Computed values

formula; symmetry; case; functional; unit-cell parameter a [Å]; lattice parameter c [Å]; mass density [g/cm^3]; average nearest-neighbour interatomic distance [Å]; minimum first-shell distance around Sc [Å]; first-shell Sc bond distance (max.) [Å]
scandium indium aluminum oxide (ScIn₂AlO₆); R3, no. 146; uniaxial [0001] strain of +2%; GGA-PBEsol; 5.241; 14.24; 5.846; 1.989; 2.040; 2.207